Crystal	Case	Functional	Remark	Binding energy E_b of the hafnium 4f7/2 level with respect to the vacuum level of the surface without adsorbates (calibrated to one measured line) [eV]
fluorinated monoclinic HfO2(-111), with 18.3 F per nm²	surface Hf atom (bonded to 3 O and 4 F, and to F of the adsorbate; 2.1 Å below the adsorbate-free surface's top heavy atom) beside intact adsorbed BF3, coverage 0.76 per nm²	PBEsol ΔSCF on r2SCAN+rVV10 geometries	its lab check passed, but had no case like this; the surface is metastable, as it has a lower form; its calibration, in a metal, may not carry over; a bond of the surface opens; less sure for a transition metal in a compound	24.35